Calculated properties

[rev-vdW-DF2 + harmonic transition-state theory] inward diffusion of B at the TiN(100) surface, θ_B = 1.4 atoms/nm², lowest surface minimum → lowest subsurface minimum ≤ 2.15 Å deep (remark: not checked against measurements; magnetic, but relaxed without spin; the highest saddle may be that of a move along the surface; the saddle leads to a state with a displaced host atom): log10 of the rate constant in s⁻¹ (200 °C) = -15.8, log10 of the rate constant in s⁻¹ (300 °C) = -10.9, log10 of the rate constant in s⁻¹ (400 °C) = -7.4
[optB88-vdW//rev-vdW-DF2] adsorbed BH₂ on Mo(110) (cyclopentadienyl precoverage 2.3 nm⁻²), supercell area of 1.75 nm² (remark: the same calculation in rev-vdW-DF2 missed its lab check on clean surfaces; the clean surface's cell may differ in width): change in adsorption energy from the clean surface (positive if weaker) = -0.08 eV
[r2SCAN+rVV10] Si₂N₂O (amorphous, surface groups per nm²: 1.7 NH₂, 3.4 OH, 3.4 NH), etch step (*NH)2(*O)Si(OH) + HCl(g) → (*NH)2(*O)SiCl + H2O(g) (HCl replacing OH), at the Si atom initially bonded to two O (1.62, 1.66 Å) and two N (1.70, 1.73 Å), 1.62 Å bond cleaved, 1.18 nm² surface cell (remark: its edge-sharing tetrahedra may be unusually reactive; one patch of a glass that a learned potential made; one site of one small amorphous model; the surface is metastable, as it has a lower form): zero-point correction to the reaction energy (from the separated reactants to the separated products) = 0.04 eV
[DD-PBE0 on HSE06 geometries] monoclinic ZrO2 in P21/c, Ti on Zr's site next to a vacancy of O, charge +1, spin 1/2, on the O site with 3 Zr at a mean 2.09 Å, about C1 symmetry, nucleus: Zr with 6 O at 2.00 to 2.25 Å, 3.59 Å from the atom with the most spin (remark: hardly checked against measurements for such a metal; the isotropic part lacks core polarization): axial ⁹¹Zr hyperfine coupling b (A∥ = a + 2b) = -1.03 MHz
[r2SCAN+rVV10] Ti(NMe2)4 adsorbed on Si(111), with one Cl on each top Si atom, 0.87 intact molecules per nm² (remark: the gap nearly closes, so it's sensitive to the cell and method): deformation energy of the surface = 0.00 eV, deformation energy of the adsorbate = 0.03 eV, interaction energy of the deformed adsorbate and surface = -0.57 eV, nonlocal dispersion term of the adsorption energy = -0.44 eV
[r2SCAN] cation-deficient wurtzite Al₀.₇₅Sc₀.₂₅N with 2.08% of cation sites vacant to compensate Zr on 6.25% of cation sites, (0001) layer under equibiaxial strain of -3%, one Al₃₂Sc₁₂Zr₃N₄₈ special quasi-random cell, domain-wall-free polarity inversion through the h-BN-like layered structure (remark: the same calculation in r2SCAN+rVV10 missed its lab check; real films switch at far lower fields): intrinsic coercive field from the path's steepest slope (forward) = 32.8 MV/cm, intrinsic coercive field from the path's steepest slope (backward) = 32.6 MV/cm
[LC-ωPBE-D3(BJ)/SMD//B3LYP-D4] reaction H₂O₂ + Zn(OH)(SH)(H₂O)₂ → H₂O + Zn(OH)(OSH)(H₂O)₂ in aqueous solution, un-ionized molecules at 1 M in pure water, without explicit solvation (remark: checked against only a few measurements): Gibbs energy of reaction at 25 °C = -152.7 kJ/mol
[rev-vdW-DF2] H₂O₂* dissociation to 2 OH* on the Rh(111) surface covered with 3.0 CH₂CHCH₂ per nm², supercell area of 1.01 nm² (remark: this method missed its lab check on clean surfaces' barriers): activation barrier from the adsorbed reactant = 0.03 eV, reverse activation barrier from the separately adsorbed products = 2.78 eV